{"formula": "4H-SiC", "sg": "P63mc", "case": "B on C's site next to O on C's site, 4H polytype, charge -1, on the C site with 4 Si at 1.89 Å", "xc": "r2SCAN", "remark": "such values missed their lab check", "initial-state C 1s core-level shift (CLS) in binding energy vs. pristine bulk, mean over 2 atoms 2.5 Å from the defect centre [eV]": -0.59, "initial-state C 1s core-level shift (CLS) in binding energy vs. pristine bulk, mean over 2 atoms 3.1 Å from the defect centre [eV]": -0.59, "initial-state C 1s core-level shift (CLS) in binding energy vs. pristine bulk, mean over 2 atoms 3.9 Å from the defect centre [eV]": -0.44, "initial-state ΔBE(C 1s) vs. defect-free crystal (single atom at r = 4.4 Å from defect center) [eV]": 0.00}
{"formula": "diamond (C)", "case": "H_i-Al_C pair, defect charge of 0", "xc": "r2SCAN", "remark": "such values missed their lab check", "initial-state C 1s core-level shift (CLS) in binding energy vs. pristine bulk, mean over 2 atoms 2.6 Å from the defect centre [eV]": 0.15, "initial-state ΔBE(C 1s) vs. defect-free crystal (single atom at r = 2.7 Å from defect center) [eV]": 0.15, "initial-state C 1s core-level shift (CLS) in binding energy vs. pristine bulk, mean over 2 atoms 2.9 Å from the defect centre [eV]": 0.15, "initial-state ΔBE(C 1s) vs. defect-free crystal (single atom at r = 3.1 Å from defect center) [eV]": 0.11, "initial-state ΔBE(C 1s) vs. defect-free crystal (single atom at r = 3.4 Å from defect center) [eV]": 0.20, "initial-state ΔBE(C 1s) vs. defect-free crystal (single atom at r = 3.7 Å from defect center) [eV]": 0.25}